First-principles data

Q: What does r²SCAN+rVV10 give for monoclinic P21/c ZrO₂ co-doped with Ge (3.12%) and Sn (3.12%) on the cation sublattice (zero stress, one Zr₃₀GeSnO₆₄ special quasirandom structure (SQS))?
A: The Ge effective coordination number is 5.6, the average bond distance of Ge to its bonded neighbors is 1.929 Å, the Zr effective coordination number is 6.6, the average bond distance of Zr to its bonded neighbors is 2.137 Å, the Sn effective coordination number is 6.2 and the average bond distance of Sn to its bonded neighbors is 2.094 Å.